Calculated properties

rev-vdW-DF2 predicts that a nanosheet of tungsten disulfide has an IP of 5.91 eV.
LDA gives a nanosheet of cadmium fluoride an IP of 9.16 eV.
rev-vdW-DF2 gives a nanosheet of GeSb₂S₄ (remark: doubtful) an IP of 6.19 eV.
PBE+D3 predicts that a nanosheet of bismuth sulfide (bilayer, parallel stacking, S above subsurface S) has an IP of 6.19 eV.
r²SCAN gives a sheet of GaSe (two layers, turned 180°, Se over a hollow) an IP of 5.71 eV.
PBE+D3 gives a nanosheet of indium monotelluride (bilayer, 180° twist, Te on top of Te) an IP of 5.19 eV.
LDA predicts that a nanosheet of tin disulfide (bilayer, 180° twist, S on top of S) has an IP of 6.91 eV.
rev-vdW-DF2 predicts that a nanosheet of tin diselenide has an IP of 6.13 eV.